Calculated properties

| Formula | Space group | Case | Theory | Remark | Result |
|---|---|---|---|---|---|
| MoZn4 | Im-3m, No. 229 | - | HSE | doubtful | bulk modulus 47 GPa |
| Cs2RbKClF3 | Pm, No. 6 | - | r²SCAN | - | highest zone-centre vibration of the computed cell 212.2 cm⁻¹; energy of mixing from Cs2RbKF4 and Cs2RbKCl4 in the P2/m structure 50.11 meV/atom |
| TiCu2Al3 | Pm, No. 6 | - | DFT-LDA | - | density of states within about 0.2 eV of the Fermi level 0.381 states/eV per atom |
| BaCdTiSe4 | P4/nbm | on the lattice of BaZnTiSe4 | GGA-PBEsol | - | static permittivity 9.3 |
| TiP-type ZrAs | P63/mmc | at 2.5 GPa | GGA-PBEsol | - | density of states within about 0.2 eV of the Fermi level 0.291 states/eV per atom |
| NbNi2Ga | P4/mmm, No. 123 | - | r²SCAN | - | volume 13.0 Å³/atom |
| ε-indium monoselenide | - | +3.38% shear deformation between [1-100] and [0001] | vdW-DF2 | - | energy relative to the unstrained cell 0.690 meV/atom; shear stress 0.184 GPa |
| Li9BiSb2 | Immm | - | GGA-PBEsol | - | computed band gap 0.58 eV |
| Mg2Pt3As | R-3m | - | r²SCAN | without LO-TO splitting | top optical phonon 283 cm-1 |
| NiGaO3 | P63/mmc | +0.5% biaxial strain in the (11-20) plane | r²SCAN | - | net moment 0.20 μB/atom |
| HfTiGe2Si2 | C2, No. 5 | - | OFR2 | - | density of states within about 0.2 eV of the Fermi level 0.342 states/eV per atom |
| AgAlCOCl4 | P-1 | - | MACE-MPA-0+D3(BJ) (machine-learned potential) | - | energy of formation -1.15 eV/atom |